Computed values

tetragonal CoUP<sub>2</sub> (space group #139) | DFT (LDA) | mean density of states in a window of roughly ±0.2 eV centred on E<sub>F</sub> 1.572 states/eV per atom | spin polarization ratio near the Fermi energy 15.77 % | largest local magnetic moment (spin contribution) 0.480 μB
tetragonal PdMn<sub>2</sub>Ti<sub>3</sub> (space group #123) | DFT-HSE06 (remark: doubtful: the average over energy may be far from the value at the Fermi level itself, and can even change the other way) | mean density of states in a window of roughly ±0.2 eV centred on E<sub>F</sub> 0.131 states/eV per atom